Crystal & Space group & Case & Functional & Result \\
\hline
Pr$_{0.5}$Y$_{0.5}$VO$_3$ & Pnma, #62 & randomly mixed alloy & r²SCAN+U & average absolute on-site spin moment within vanadium atomic spheres, with 4f moments left out 1.51 μB \\
DyCoxRu1−xSi (x = 0.75) & Pnma & random substitutional alloy & DFT-r2SCAN & average absolute on-site spin moment within cobalt atomic spheres, with 4f moments left out 0.93 μB; average absolute on-site spin moment within ruthenium atomic spheres, with 4f moments left out 0.06 μB \\